First-principles data

crystal  symmetry  case  theory  remark  result
WSnS3Se  P3m1  -  PBE+D3(BJ)  -  volume 20.2 Å³ per atom
Sc2InAlN4  Pmmm  at 20 GPa  GGA-PBEsol  -  harmonic average of the effective mass of holes over crystal directions 0.451 m₀
Ba2O3  I41md  -  MACE-MPA-0 (machine-learned potential)  -  elastic stiffness c44 8.22 GPa; Poisson's ratio νH in the Hill approximation 0.367; speed of sound (longitudinal, polycrystalline) 3.811 km s⁻¹; aggregate shear-wave velocity VS 1.749 km s⁻¹; Debye temperature from elastic constants 217.8 K
SrGe2O5  P-1  -  LAK  doubtful: it includes the strain energy of another functional's geometry  E_f -2.30 eV atom⁻¹
Ag2NiSn  Fm-3m  -  SevenNet-0 (machine-learned potential)  -  E_f 0.15 eV atom⁻¹
TiCd  R-3m  -  GGA-PBE  -  calculated Eg 0.00 eV
Ta2HfC3  I4/mmm  in the unit cell of Ta2NbC3  GGA-PBEsol  -  ρ × λ parallel to the c axis 8.524 10⁻¹⁶ Ω m²
AlSc6InN8  C2/m  -  GGA-PBEsol  -  mass per unit volume 4.914 g cm⁻³; average nearest-neighbor distance 2.169 Å; lattice parameter a 9.951 Å; length of lattice vector b 4.464 Å; cell length c 8.905 Å; angle between the a and c axes of the conventional cell 116.6 deg